Calculated properties

crystal & symmetry & method & V/N [Å³ per atom] \\
\hline
SnP2S6 & P312, No. 149 & HSE06+D3 & 21.8 \\